Simulation summary

We ran r2SCAN on Au(Al) in 2H-aluminum nitride (remark: the spin is unsure) and found that its on-site magnetic moment of Au in the +1 charge state, integrated over the PAW sphere is 0.76 μ_B, its on-site magnetic moment of Au in the 0 charge state, integrated over the PAW sphere is 0.57 μ_B and its on-site magnetic moment of Au in the -1 charge state, integrated over the PAW sphere is 0.35 μ_B.